First-principles data

## CaPd6Sn6 (C2/m), point defect In_Sn (site 2 of 3), 1 in 12
hybrid DFT (HSE06) results
density of states within about 0.4 eV of the Fermi level: 0.334 states/eV per atom

## (001) CdHfF6 surface (Fm-3m), 4.2 Å film
optPBE-vdW results
electron affinity: 5.23 eV